IGZO (ZnInGaO4) (R3m, #160), S_O defect, ordered model, (1 Ga + 3 Zn)-coordinated O site, neutral, 1e20 defects/cm³, 300 K, relaxation-time approximation / r²SCAN + T-matrix and Boltzmann transport (remark: this method missed its lab check; the real, disordered material conducts heat much less well) / phonon mean free path ℓ at which the normalised accumulated κ is 50% 220 nm